Compound & Space group & Case & Functional & γ_surf [J m⁻²] \\
\hline
alpha-SeO2 & - & (100) surface & r²SCAN+rVV10 & 0.5 \\
Sc2S3 & Fddd & (100) surface & r2SCAN & 0.6 \\